Within LAK on r²SCAN geometries, ZnSe (F-43m) with I on 6.25% of the Se sites (1.4×10²¹ cm⁻³) (periodic array of neutral dopants, at the undoped r2SCAN lattice, no spin-orbit coupling) (remark: not checked against measurements) is found to have a dopant scattering potential for electrons (rms matrix element times cell volume, between states 1.11 Å⁻¹ apart and 1.25 eV from the band edge) of 28 eV Å³. A $\mathrm{Pd_{Zr}}$ center in baddeleyite (zirconium(IV) oxide) (N↑ − N↓ equivalent to 1 μB at q = -1 and 0 μB at q = -2, higher-lying local minimum at q = -2) was studied in HISS (remark: a lower electronic state was found; such values missed their lab check), where its vertical emission energy if radiative (electron capture at charge -1) equals 1.34 eV and its vertical photoionization energy (electron release from charge -2) equals 3.64 eV. Within HISS, a $\mathrm{Zr_{C}}$ center in diamond (carbon) (spin-polarized, total moment 0 μB at charge state 0 and 1 μB at charge state -1) (remark: such barriers missed their lab check, and real ones can be far lower) is found to have a classical capture barrier from the configuration-coordinate curves (electron capture at charge 0) of 0.00 eV. In-P bond breaking by OH⁻(aq) in InP modeled as an In(OH)$_{2}$(H$_{2}$O)-PH$_{2}$ cluster (microsolvated by 4 additional H2O, c(etchant) = 1 mol/L, bond hydrolysis) was studied in LC-ωPBE-D3(BJ)/SMD//B3LYP-D4 (remark: this method missed its lab check; includes the metal's uptake of water; the metal may hold too few waters), where its Gibbs energy of the reactant complex relative to the separated reactants (25 °C) equals -34.7 kJ/mol, its Gibbs energy of the first transition state relative to the separated reactants (In-P breaks, 25 °C) equals 67.5 kJ/mol, its Gibbs energy of the intermediate relative to the separated reactants (with the bond broken and no new group other than water on the metal, 25 °C) equals 53.0 kJ/mol, its Gibbs energy of the second transition state relative to the separated reactants (H transfer, 25 °C) equals 57.9 kJ/mol and its Gibbs energy of the product complex relative to the separated reactants (25 °C) equals -12.0 kJ/mol. the reaction SiCH3* → CH3* + Si* on Co/Si-terminated CoSi(100) precovered with 6.8 N per nm² (1.17 nm² cell) was studied in harmonic transition-state theory on rev-vdW-DF2 (remark: this method missed its lab check on clean surfaces' barriers; the surface itself rearranges; the layer rearranges into a lower form than its reference; the layer has a lower arrangement that the search missed; counts from the reactant's rearranged layer; may include a further rebuilding of the surface), where its log10 of the forward rate constant in s⁻¹ (200 °C) equals 1.3, its log10 of the forward rate constant in s⁻¹ (300 °C) equals 3.2 and its log10 of the forward rate constant in s⁻¹ (400 °C) equals 4.6. One H2 molecule in ZrSiO$_{4}$ in the amorphous state (at one cell's bottleneck, in a ring of 2 Zr, 3 Si and 5 O atoms, centred 1.96 Å from the nearest atom of the undisturbed glass, closest contact H to O 2.12 Å) was studied in r²SCAN on r²SCAN+rVV10 geometries (remark: not checked against measurements; a learned potential made the glass), where its barrier to permeation (highest point of the easiest path through the glass, relative to the free gas) equals 0.94 eV and its barrier to diffusion (highest point of the easiest path through the glass, relative to the lowest site) equals 0.91 eV. An O atom (bonded to 1 In and 2 Ga; to 2 In and 2 Ga without the defect; 2.89 Å from the defect) at an O vacancy (charge 0; the missing O was bonded to 2 In and 1 Ga; nearest metals Ga at 1.5 Å, In at 1.9 Å, In at 2.4 Å, In at 3.2 Å and Ga at 3.3 Å) in amorphous indium gallium oxide with an atomic In:Ga ratio of 2:1 was studied in LAK on r²SCAN geometries (remark: such values missed their lab check; a learned potential made the glass), where its quadrupole coupling C_Q of ¹⁷O equals 2.68 MHz. Al(CH$_{3}$CH(CH$_{2}$)CH$_{3}$)2(Me-amd)* → Al(CH$_{3}$CH(CH$_{2}$)CH$_{3}$)2* + Me-amd* on the Al/Ru-terminated RuAl(110) surface (Me-amd: N,N'-dimethylacetamidinate) was studied in r²SCAN+rVV10//rev-vdW-DF2 (remark: the same calculation in rev-vdW-DF2 missed its lab check; the slab's lower magnetic state isn't used), where its activation barrier from the adsorbed reactant equals 0.63 eV and its energy of the transition state relative to the gas-phase reactant equals -2.48 eV. Within LAK on r²SCAN geometries, an O atom (bonded to 2 In, 1 Ga and 1 Zn; 2.64 Å from the defect) at interstitial H (charge -1; as H on metal; nearest metals Ga at 1.6 Å, Ga at 2.3 Å, Ga at 2.5 Å, Ga at 2.7 Å and Ga at 3.0 Å) in amorphous indium gallium zinc oxide with an atomic ratio of In:Ga:Zn = 2:3:1 (remark: such values missed their lab check; a learned potential made the glass; usually not the lowest form at this charge) is found to have a quadrupole coupling C_Q of ¹⁷O of 3.26 MHz. An unsupported 3.02-nm-thick nanosheet with (111) faces, made of AlSc in Pm$\bar{3}$m (31 atomic layers, Al-terminated on both sides, T = 300 K, transport along [10$\bar{1}$], projected onto atomic spheres) was studied in r2SCAN meta-GGA, where its share of the ballistic conductance (layer 13 from the top, Al) equals 0.6 %, its share of the ballistic conductance (layer 14 from the top, Sc) equals 6.7 %, its share of the ballistic conductance (layer 15 from the top, Al) equals 0.6 % and its share of the ballistic conductance (layer 16 from the top, Sc) equals 6.4 %. Within DFT (PBEsol), triangular 15-atom Cu islands on the (111) surface of Cu in Fm-3m (unreconstructed, one layer high on the crystal's own sites, 6×6 cell, one bounded by A steps (square microfacets) and one by B steps (triangular microfacets)) (remark: not checked against measurements; includes the corners and the periodic images) is found to have an energy of the A-step island minus the B-step island's of 108 meV and an energy of the A-step island minus the B-step island's (per atomic spacing of perimeter) of 6.6 meV. the attack of aqueous F⁻, accompanied by NH$_{4}$⁺, on SiGe (modeled by the GeH$_{3}$-SiH$_{3}$ cluster) with rupture of the Ge–Si bond (+3 explicit H2O, [preassociated etchant] = 1 M, direct path, no adduct, not the lowest found) was studied in ωB97M-V/SMD//B3LYP-D4 (remark: this method missed its lab check; rough, as a constrained structure stands in for a saddle; ωB97M-V's barriers for Ge and SiGe are far above those from measured etch rates), where its Gibbs energy barrier at 25 °C (largest rise from the reactants or any minimum reached first) equals 171.8 kJ/mol. Within r²SCAN+rVV10, a free-standing (011) film of 8 cation layers cut from polar orthorhombic (Pca21) Hf0.5Zr0.5O2 (polar axis c, Hf and Zr in alternate planes, at +1.5% biaxial strain, with 1 × (OH⁻ added on the positive face and H⁺ added on the negative face) per 39 Å² cell) (remark: not checked against measurements; the bare film is only metastable) is found to have an energy change from the bare film (per pair of charges put on the faces, taking up H2O, negative if favorable) of -3.333 eV. Within DD-r²SCAN + one-dimensional multiphonon theory with HSE06 coupling, Fe on Si's site in 4H-SiC in P63mc (on the hexagonal site of Si, net spin 5 μB at charge -1 and 4 μB at charge -2) (remark: such values missed their lab check badly, and real capture can be far faster) is found to have a direct multiphonon capture cross-section at 300 K (electron capture at charge -1) of 8.7e-19 cm². The $\mathrm{Ti_{Hf}}$-$\mathrm{H_{i}}$ complex in hafnium(IV) oxide in Pca2$_{1}$ (charge 0, C1 symmetry, local vibrational mode: the highest of 3, mainly a stretch of O-H) was studied in PBEsol at r²SCAN's lattice, where its harmonic wavenumber equals 3431 cm-1. Within RPBE+D4, atomic zirconium at the coherent boundary between (111)-oriented Cu and two-layer h-BN (interfacial solute density of one atom per 0.66 nm², 1:1 surface cells in coincidence at 0°, BN side strained by 0.7% and 0.7%) (remark: the same calculation in r2SCAN missed its lab check; an idealized interface, with no sites tried inside the BN) is found to have a Rice-Wang change in the work of separation per solute atom (negative if embrittling) (solute on the Cu fracture surface) of -0.06 eV. the aqueous-phase reaction in which the HO$_{2}$⁻ anion oxidizes the Si-H bond of a Si(SiH$_{3}$)$_{3}$-H cluster used to model silicon (reactants plus 2 explicit H2O, etchant conc. 1 M, multistep oxidative route) was studied in LC-ωPBE-D3(BJ)/SMD//B3LYP-D4 (remark: this method missed its lab check; the change with temperature is unreliable), where its log10 of the Eyring rate per bond in s⁻¹ (80 °C, 1 mol/L of etchant) equals -7.4. Within r²SCAN+rVV10//rev-vdW-DF2, NiCl$_{2}$* → NiCl* + Cl* on the Ni-terminated δ-Ni$_{2}$Si(100) surface (b < a < c setting) with 5.7 I/nm² preadsorbed (periodic surface cell of 1.05 square nanometres) (remark: the same calculation in rev-vdW-DF2 missed its lab check on clean surfaces' barriers; it may split as it lands; the barrier may be too low, as DFT didn't follow the whole path) is found to have an activation barrier from the adsorbed reactant of 0.99 eV. Within LDA + Kubo-Greenwood on PBEsol geometries, amorphous-phase Ru$_{45}$Si$_{30}$O$_{25}$ (liquid-quenched, without atomic vibrations) (remark: the same calculation in r2SCAN missed its lab check on glasses; the true value may be far higher, owing to localization; its elements have begun to separate, so it may depend on the cell's size; a learned potential made the glass) is found to have a residual resistivity of 321 μΩ cm. Within DD-r²SCAN, the $\mathrm{Cu_{Zn}}$-$\mathrm{N_{O}}$ complex in zinc monoxide (charge-state-specific ground-state geometry) (remark: not checked against measurements) is found to have a transition level above valence band (+2/0) of 1.02 eV, a pressure coefficient of the transition level's height above the valence band (+2/0) of -50 meV/GPa and a pressure coefficient of the transition level's depth below the conduction band (+2/0) of 66 meV/GPa. Within LAK with a full core hole on r²SCAN geometries, an O atom (neighbours In at 2.18 Å (which has 6 O), In at 2.25 Å (6 O), In at 2.25 Å (7 O), In at 2.28 Å (6 O)) in amorphous In-Zn oxide (In:Zn = 5:1) (defect-free, quenched sample 6, 1 eV broadening, energy scale calibrated to ZnO's measured peak) (remark: not checked against measurements; a learned potential made the glass) is found to have a peak cross-section of the O K-edge absorption (1st of 3 peaks) of 1.34 Mb, a peak cross-section of the O K-edge absorption (2nd of 3 peaks) of 0.59 Mb and a peak cross-section of the O K-edge absorption (3rd of 3 peaks) of 0.52 Mb. Within HISS, oxygen-vacancy–hydrogen complex near the interface of an amorphous Al$_{2}$O$_{3}$ film on amorphous InGaZnO$_{4}$ (1.2 angstroms inside the Al$_{2}$O$_{3}$ (amorphous) from interface 1) (remark: one site in one model; the defect moves or rebonds away from this site; a lower structure may be missing; the passivant doesn't stay bonded at the defect; includes a wider rearrangement of the stack; its depth differs with its charge; not checked against measurements) is found to have a passivation reaction energy (negative if exothermic) exchanging atoms with H2 molecules (Fermi level at mid-gap of amorphous InGaZnO4) of -1.91 eV. The reaction Al-O + HF → Al-F + H-O of one molecule with one Al-O bond in amorphous MgAl2O4 (at one 1.76 Å bond picked for a low transition state, with the attacked Al bonded to 4 O, and the leaving O to 2 Al and 1 Mg at angles of 109° and 151° to the bond, at the transition state) was studied in r²SCAN+rVV10 (remark: a learned potential made the glass; other bonds change too; the attacked bond doesn't fully break; a higher saddle may lie on the way), where its distance from the attacked Al to the leaving O equals 1.88 Å, its distance from the attacked Al to the molecule's F equals 2.43 Å, its distance from the molecule's F to the transferred H equals 1.36 Å and its distance from the leaving O to the transferred H equals 1.06 Å. the gas-phase dissociation SbH(iPr)2⁻ → Sb(iPr)2 + H⁻ was studied in ωB97M-V//ωB97X-D3(BJ) (remark: not checked against measurements; the ion is at best metastable), where its dissociation energy at 0 K equals 1.37 eV. V at the Σ9 (114)[1-10] symmetric tilt grain boundary in bcc Mo (one solute atom per 0.84 nm²) was studied in DFT (PBEsol) (remark: only its sign in r2SCAN was checked against measurements), where its Rice-Wang change in the work of separation per solute atom (negative if embrittling) (solute left where the cleavage finds it) equals 0.33 eV. Within DD-PBE0 on r²SCAN geometries, an extra La atom in densified amorphous SiO2 (charge +1, mean over cells) (remark: not checked against measurements; the glass is a bond-switching model) is found to have a barrier to migrate 10 Å from its lowest site of 3.45 eV. Molybdenum diffusing by the vacancy mechanism in titanium trialuminide in I4/mmm (Mo substituting for Al together with an Al vacancy as the initial state, whose lowest-energy solute-vacancy complex places Mo on an Ti site) was studied in r2SCAN meta-GGA, where its Bader charge of Mo (in the lowest state) equals -1.71 e, its magnetic moment of Mo (in the lowest state) equals 0 μB, its relaxation volume (in the lowest state) equals -3.8 Å³, its shortest Mo-Al distance (in the lowest state) equals 2.62 Å and its shortest Mo-Ti distance (in the lowest state) equals 2.73 Å. Within binary-encounter-Bethe (BEB) theory on G0W0 levels//ωB97X-D3(BJ), gaseous IF6 (name: iodine hexafluoride) (remark: not checked against measurements) is found to have a total electron-impact ionization cross section at 100 eV of 10.6 Å², a total electron-impact ionization cross section at 200 eV of 9.84 Å², a total electron-impact ionization cross section at 500 eV of 6.56 Å² and a total electron-impact ionization cross section at 1000 eV of 4.19 Å². the reaction 3 Cu(P(CH3)3)Cp(g) + 4 Al(CH3)3(g) → Cu3Al(s) + 3 AlCp(g) + 3 P(CH3)3(g) + 12 CH3(g) was studied in ωB97M(2) with measured sublimation enthalpies and rev-vdW-DF2's formation energy of the solid (remark: the same calculation in ωB97M-V missed its lab check), where its reaction enthalpy at 298 K equals 22.96 eV. Within r2SCAN meta-GGA, a Si vacancy near the relaxed Si$_{0.75}$Ge$_{0.25}$(001)/SiO$_{2}$ interface (1.2 Å into the Si0.75Ge0.25 from interface 1, at a site bonded to 1 Ge + 1 O + 2 Si) (remark: one site in one model; includes a wider rearrangement of the stack; the carrier is trapped on other atoms nearby; its rebonding leaves an atom further out short of a bond; not converged with the cell's size; the same calculation in HSE06 missed its lab check) is found to have an effective correlation energy U (charge 0) of 0.76 eV. Within r²SCAN+rVV10, H-terminated Ge(110) (one H per top Ge atom) with 4.4 H per nm² replaced by Br (in-plane supercell area: 1.36 nm2) is found to have a mean Bader charge before the modification (surface Ge bonded to 1 Br of the added atoms) of 0.31 e, a mean Bader charge after the modification (surface Ge bonded to 1 Br of the added atoms) of 0.37 e, a mean length of the intact back bonds to Ge before the modification (surface Ge bonded to 1 Br of the added atoms) of 2.433 Å and a mean length of the intact back bonds to Ge after the modification (surface Ge bonded to 1 Br of the added atoms) of 2.425 Å. Within RPBE//rev-vdW-DF2, the reaction Pt(acac)2(g) + 2 Al(CH3)3(g) → Pt(s) + 2 Al(acac)(CH3)2(g) + 1/2 C2H4(g) + CH4(g) (acac: acetylacetonate) (remark: this method missed its lab check, putting depositions too far uphill) is found to have an electronic reaction energy of -5.18 eV, a reaction free energy with each gas at 1 bar (200 °C) of -5.20 eV, a reaction free energy with each gas at 1 bar (300 °C) of -5.21 eV and a reaction free energy with each gas at 1 bar (400 °C) of -5.22 eV.